Simulation summary

According to r2SCAN meta-GGA, an In atom (bonded to 4 O; 3.63 Å from the defect) at an O vacancy holding one H (charge -1; as H on metal; the missing O was bonded to 4 In; nearest metals In at 1.7 Å, In at 2.4 Å, In at 2.5 Å, In at 2.5 Å and Zn at 2.8 Å) in amorphous In-Zn mixed oxide with a molar In-to-Zn ratio of 2:1 (remark: such values missed their lab check, which had only other elements; a learned potential made the glass; it may ionize in a larger cell; metals trap two of the electrons, and in HSE06 such forms are almost never as stable as charge +1; includes a lasting rearrangement of the glass) has a C_Q (e²qQ/h) of ¹¹⁵In of 301 MHz and a quadrupolar asymmetry of 0.35.

At the r2SCAN meta-GGA level, an In atom (bonded to 6 O; 3.85 Å from the defect) at interstitial H (charge -1; as H on metal; nearest metals In at 1.8 Å, In at 1.9 Å, In at 2.9 Å, In at 3.0 Å and Ga at 3.7 Å) in amorphous In-Ga mixed oxide with a molar In-to-Ga ratio of 2:1 (remark: such values missed their lab check, which had only other elements; a learned potential made the glass; usually not the lowest form at this charge) shows a C_Q (e²qQ/h) of ¹¹⁵In of 190 MHz and a quadrupolar asymmetry of 0.20.

At the r2SCAN meta-GGA level, an In atom (bonded to 5 O; to 4 O without the defect; 3.42 Å from the defect) at an O vacancy (charge +2; the missing O was bonded to 2 In, 1 Ga and 1 Zn; nearest metals Ga at 2.0 Å, In at 2.1 Å, Zn at 2.2 Å, In at 2.2 Å and In at 3.4 Å) in amorphous multicomponent oxide with In, Ga and Zn cations in a mole ratio of 3:2:1 (remark: such values missed their lab check, which had only other elements; a learned potential made the glass; the sign means little, as η is near 1) shows a C_Q (e²qQ/h) of ¹¹⁵In of -300 MHz and a quadrupolar asymmetry of 0.95.

At the LAK on r²SCAN geometries level, an In atom (bonded to 6 O at 2.12 to 2.28 Å) in amorphous In-Zn mixed oxide with a molar In-to-Zn ratio of 5:1 (quenched sample no. 7, free of defects) (remark: such values missed their lab check, which had only other elements; a learned potential made the glass) shows a C_Q (e²qQ/h) of ¹¹⁵In of -145 MHz.

At the r2SCAN meta-GGA level, an In atom (bonded to 5 O; 3.30 Å from the defect) at an O vacancy (charge +2; the missing O was bonded to 3 In; nearest metals In at 1.8 Å, In at 2.4 Å, In at 2.5 Å, In at 3.2 Å and In at 3.3 Å) in amorphous multicomponent oxide with In, Ga and Zn cations in a mole ratio of 10:1:1 (remark: such values missed their lab check, which had only other elements; a learned potential made the glass) shows a C_Q (e²qQ/h) of ¹¹⁵In of -235 MHz and a quadrupolar asymmetry of 0.74.